Computed values

At the transition-state theory on rev-vdW-DF2//r2SCAN+rVV10 level, the reaction [C3H8N]* + HfCl4 → Cl* + [C3H8N]HfCl3* at a full inhibitor layer of trimethylamine (bound by NMe3 → C3H8N* + ½ H2; 3.4 per nm²) on W(110) (clean surface) (1.48 nm² cell, gas at 10 Pa) (remark: not checked against measurements; includes a rearrangement of the surface; the top may be a constrained point on the way into the layer; with estimated vibrations) shows a log10 of the rate constant of the reaction from the adsorbed state in s⁻¹ (250 °C) of 5.2.
According to transition-state theory on ωB97M-V//r2SCAN+rVV10, the reaction Mo(CO)5* + H2 → Mo(CO)4(H2)* + CO on amorphous Si3N4 with 4.3 NH2 and 4.3 NH per nm², carrying the product of Mo(CO)6 → Mo(CO)5* + CO (1.16 nm² cell, gas at 10 Pa) (remark: not checked against measurements; its edge-sharing tetrahedra may be unusually reactive; one patch of a glass that a learned potential made; the ligand could probably leave far faster unaided; the slab has a lower form) has a log10 of the rate constant of the reaction from the adsorbed state in s⁻¹ (250 °C) of 2.0.
At the transition-state theory on optB88-vdW//r2SCAN+rVV10 level, the reaction Ru(tmm)(CO)3 → C7H5O3Ru* + H* (by C-H scission; Ru(tmm)(CO)3 = tricarbonyl(trimethylenemethane)ruthenium) at a full inhibitor layer of (dimethylamino)trimethylsilane (bound by SiMe3(NMe2) → SiC5H14N* + ½ H2; 2.0 per nm²) on bare Mo(110) (1.54 nm² cell, gas at 10 Pa) (remark: not checked against measurements; from a constrained structure, not a true saddle; its electronic state is in doubt; the top may be a constrained point on the way into the layer; with estimated vibrations) shows a log10 of the rate constant of the reaction from the adsorbed state in s⁻¹ (250 °C) of 5.7.
At the transition-state theory on rev-vdW-DF2//r2SCAN+rVV10 level, the reaction RuCpEt(CO)2 → C9H9O2Ru* + H* (by C-H scission; RuCpEt(CO)2 = dicarbonyl(cyclopentadienyl)(ethyl)ruthenium) on bare Cu(111) (0.88 nm² cell, gas at 10 Pa) (remark: this method missed its lab check on sticking probabilities; a lower path may exist; with estimated vibrations) shows a log10 of the rate constant of the reaction from the adsorbed state in s⁻¹ (250 °C) of -1.9.
At the transition-state theory on optB88-vdW//r2SCAN+rVV10 level, the reaction O-[C3H9Si]* + HfCp(NMe2)3 → O-Hf(C5H5)(NMe2)2* + [C3H9Si]NMe2 (HfCp(NMe2)3 = (cyclopentadienyl)tris(dimethylamido)hafnium) at a full inhibitor layer of (dimethylamino)trimethylsilane (bound by SiMe3(NMe2) + H* → SiC3H9* + C2H7N; 2.8 per nm²) on amorphous SiO$_{2}$ surface with an OH density of 4.1 nm⁻² (1.45 nm² cell, gas at 10 Pa) (remark: not checked against measurements; an unconfirmed saddle; one patch of a glass that a learned potential made; the slab has a lower form; with estimated vibrations) shows a log10 of the rate constant of the reaction from the adsorbed state in s⁻¹ (250 °C) of -17.1.
According to transition-state theory on rev-vdW-DF2//r2SCAN+rVV10, the reaction [C4H7O]* + Ru(chd)(CO)3 → [C4H7O]Ru(chd)(CO)2* + CO (Ru(chd)(CO)3 = tricarbonyl(1,3-cyclohexadiene)ruthenium) at a full inhibitor layer of butanal (bound by butanal → C4H7O* + ½ H2; 3.8 per nm²) on Ru(0001) (clean surface) (1.57 nm² cell, gas at 10 Pa) (remark: not checked against measurements; an unconfirmed saddle; with estimated vibrations) has a log10 of the rate constant of the reaction from the adsorbed state in s⁻¹ (250 °C) of -14.0.
At the transition-state theory on HSE06-D3(BJ)//r2SCAN+rVV10 level, the reaction O-[C3H9Si]* + Hf(NEtMe)4 → O-Hf(NEtMe)3* + [C3H9Si]NEtMe (Hf(NEtMe)4 = tetrakis(ethylmethylamido)hafnium) at a full inhibitor layer of (dimethylamino)trimethylsilane (bound by SiMe3(NMe2) + H* → SiC3H9* + C2H7N; 2.5 per nm²) on amorphous HfO$_{2}$ surface with an OH density of 6.7 nm⁻² (1.19 nm² cell, gas at 10 Pa) (remark: not checked against measurements; one patch of a glass that a learned potential made; with estimated vibrations) shows a log10 of the rate constant of the reaction from the adsorbed state in s⁻¹ (250 °C) of -19.1.
At the transition-state theory on rev-vdW-DF2//r2SCAN+rVV10 level, the reaction Mo(MeCp)(CO)2(NO) → Mo(MeCp)(CO)2* + NO* (Mo(MeCp)(CO)2(NO) = dicarbonyl(methylcyclopentadienyl)(nitrosyl)molybdenum) on bare Co(0001) (0.84 nm² cell, gas at 10 Pa) (remark: this method missed its lab check on sticking probabilities; a higher saddle may lie on the way; other bonds change too; with estimated vibrations) shows a log10 of the rate constant of the reaction from the adsorbed state in s⁻¹ (250 °C) of 10.1.
According to transition-state theory on rev-vdW-DF2//r2SCAN+rVV10, the reaction RuCpEt(CO)2 → Ru(C5H5)Et(CO)* + CO (RuCpEt(CO)2 = dicarbonyl(cyclopentadienyl)(ethyl)ruthenium) on amorphous Al$_{2}$O$_{3}$ surface with an OH density of 7.2 nm⁻² (1.11 nm² cell, gas at 10 Pa) (remark: this method missed its lab check on sticking probabilities; includes a surface proton's move; one patch of a glass that a learned potential made; the slab has a lower form; with estimated vibrations) has a log10 of the rate constant of the reaction from the adsorbed state in s⁻¹ (250 °C) of -6.9.
According to transition-state theory on rev-vdW-DF2//r2SCAN+rVV10, the reaction [C2H3O2]* + Ru(EtCp)(dmpd) → dmpd* + [C2H3O2]Ru(EtCp)* (Ru(EtCp)(dmpd) = (2,4-dimethylpentadienyl)(ethylcyclopentadienyl)ruthenium) at a full inhibitor layer of acetic acid (bound by AcOH → C2H3O2* + ½ H2; 5.6 per nm²), less one molecule per cell, on bare TiN(100) (1.78 nm² cell, gas at 10 Pa) (remark: not checked against measurements; from a constrained structure, not a true saddle; with estimated vibrations) has a log10 of the rate constant of the reaction from the adsorbed state in s⁻¹ (250 °C) of -30.1.
According to transition-state theory on rev-vdW-DF2//r2SCAN+rVV10, the reaction RuO3(OH)* + H2 → RuHO3* + H2O on Cu2O(100) with 5.6 bridging OH per nm² (a model of copper's native oxide), carrying the product of O-H* + RuO4 → O-RuO3(OH)* (1.43 nm² cell, gas at 10 Pa) (remark: not checked against measurements; a higher saddle may lie on the way; a lower path may exist; a spin crossing wasn't calculated; its electronic state is in doubt; the precursor's own reaction is doubtful; with estimated vibrations) has a log10 of the rate constant of the reaction from the adsorbed state in s⁻¹ (250 °C) of -1.2.
At the transition-state theory on rev-vdW-DF2//r2SCAN+rVV10 level, the reaction O-H* + MoCl5 → O-MoCl4* + HCl at a full inhibitor layer of butanethiol (bound by BuSH + OH* → C4H9S* + H2O; 3.1 per nm²) on amorphous Ta$_{2}$O$_{5}$ surface with an OH density of 4.7 nm⁻² (1.27 nm² cell, gas at 10 Pa) (remark: not checked against measurements; from a constrained structure, not a true saddle; one patch of a glass that a learned potential made; the reference layer relaxed to a lower form; the slab has a lower form; with estimated vibrations) shows a log10 of the rate constant of the reaction from the adsorbed state in s⁻¹ (400 °C) of 3.2.
According to transition-state theory on rev-vdW-DF2//r2SCAN+rVV10, the reaction Ru(chd)(CO)3 → RuC9H8O3* (in which its C bonds to the surface's O; Ru(chd)(CO)3 = tricarbonyl(1,3-cyclohexadiene)ruthenium) on hydroxylated monoclinic ZrO$_{2}$(-111) with 4.5 bridging OH nm⁻² (1.33 nm² cell, gas at 10 Pa) (remark: this method missed its lab check on sticking probabilities; with estimated vibrations) has a log10 of the rate constant of the reaction from the adsorbed state in s⁻¹ (250 °C) of 2.6.
According to transition-state theory on rev-vdW-DF2//r2SCAN+rVV10, the reaction Ge-H* + aniline → Ge-NHPh* + H2 on Si0.5Ge0.5(100), with OH on each dimer's Si and H on its Ge, on alternate sides of the row (1.22 nm² cell, gas at 10 Pa) (remark: this method missed its lab check on sticking probabilities; one random arrangement of the alloy; with estimated vibrations) has a log10 of the rate constant of the reaction from the adsorbed state in s⁻¹ (250 °C) of -3.4.
At the transition-state theory on optB88-vdW//r2SCAN+rVV10 level, the reaction C3H9Si* + H2O → C3H10OSi + H* at a full inhibitor layer of (dimethylamino)trimethylsilane (bound by SiMe3(NMe2) + H* → SiC3H9* + C2H7N; 2.7 per nm²) on amorphous MoO3 with 4.1 OH per nm² (a model of molybdenum's native oxide) (1.46 nm² cell, gas at 10 Pa) (remark: r2SCAN+rVV10 missed its lab check on layers' densities and losses; an approximate top, which may be no true saddle; one patch of a glass that a learned potential made; with estimated vibrations) shows a log10 of the rate constant of the reaction from the adsorbed state in s⁻¹ (250 °C) of 0.2.